DFT results

r²SCAN + SOC gives holes in rock-salt YSb in Fm-3m (remark: The undoped crystal's own electrons and holes change the coefficient by 10 μV/K or more up to 10²¹ per cm³ at 300 K, up to 10²¹ at 600 K and up to 10²¹ at 900 K, and the second set's often at heavier doping and lower temperature too. Those values, of which some even have their sign reversed, hang on the overlap, and on giving electrons and holes the same relaxation time. r2SCAN can close a real gap. HSE06 gives these bands no gap) a highest power factor over relaxation time (300 K) of 0.18 ×10¹⁰ W/(m K² s), a highest power factor over relaxation time (600 K) of 0.89 ×10¹⁰ W/(m K² s) and a highest power factor over relaxation time (900 K) of 1.9 ×10¹⁰ W/(m K² s). HSE06 + SOC gives electron carriers in cubic LAO a highest power factor over relaxation time (300 K) of 5.6 ×10¹⁰ W/(m K² s), a highest power factor over relaxation time (600 K) of 16 ×10¹⁰ W/(m K² s) and a highest power factor over relaxation time (900 K) of 28 ×10¹⁰ W/(m K² s). r²SCAN + SOC gives electrons in Ag2Te2O7 in Imma (remark: The undoped crystal's own electrons and holes change the coefficient by 10 μV/K or more up to 10²⁰ per cm³ at 300 K, up to 10²⁰ at 600 K and up to 10²⁰ at 900 K, and the second set's often at heavier doping and lower temperature too. Those values hang on the overlap, and on giving electrons and holes the same relaxation time. r2SCAN can close a real gap. HSE06 gives these bands a gap of 0.65 eV) a highest power factor over relaxation time (300 K) of 4.3 ×10¹⁰ W/(m K² s), a highest power factor over relaxation time (600 K) of 9.7 ×10¹⁰ W/(m K² s) and a highest power factor over relaxation time (900 K) of 16 ×10¹⁰ W/(m K² s). HSE06 + SOC gives electron carriers in FeSn$_2$C$_6$N$_6$ in P$\bar{3}$, #147 a highest power factor over relaxation time (300 K) of 14 ×10¹⁰ W/(m K² s), a highest power factor over relaxation time (600 K) of 28 ×10¹⁰ W/(m K² s) and a highest power factor over relaxation time (900 K) of 38 ×10¹⁰ W/(m K² s).